Calculated properties

Compound	Space group	Theory	Result
Sr$_{2}$PdCuGa$_{4}$	No. 38	r2SCAN	V/N 21.3 Å³/atom
Ca$_{3}$CuGa$_{3}$Ge$_{2}$	No. 189	r2SCAN	bulk modulus 62 GPa
CoNiP	No. 216	r2SCAN	plasma frequency 4.74 eV; rms band velocity at the Fermi level 4.90 ×10⁵ m/s; figure of merit ρ$_{0λ}$ 11.7 ×10⁻¹⁶ Ω m²
MnFe6Co	R-3m	r2SCAN	real part ε$_{1}$ of the complex permittivity for 633 nm light -2.9; imaginary part of the dielectric function at 633 nm 18
Cr2RhN	R3m	r2SCAN	avg. Bader vol. (Cr) 9.3 Å^3; avg. Bader vol. (Rh) 16.8 Å^3; avg. Bader vol. (N) 9.2 Å^3
Ca2YbSbBr3	P4/mmm	r2SCAN+rVV10	Sb 5p orbital occupancy per atom 4.7; centroid of the occupied Sb 5p PDOS (E$_{VBM}$ = 0) -2.55 eV; Br 4p orbital occupancy per atom 5.6; centroid of the occupied Br 4p PDOS (E$_{VBM}$ = 0) -5.41 eV
BaZnIn	No. 187	r2SCAN	shortest Zn–In bond length 2.86 Å; shortest Ba–Zn bond length 3.61 Å
La$_{3}$Pd$_{2}$Cu$_{9}$	No. 71	r2SCAN	mean Bader charge on lanthanum atoms 1.47 e; mean Bader charge on palladium atoms -0.69 e; mean Bader charge on copper atoms -0.34 e